Computed values

r2SCAN+U run on Ta4Ti6Hg4O25 (space group P2, #3) finished: first-stage gravimetric O2 release capacity = 2.2 %
HSEsol run on Pt2OS (space group P-4m2, #115) finished: E_form = -0.6 eV per atom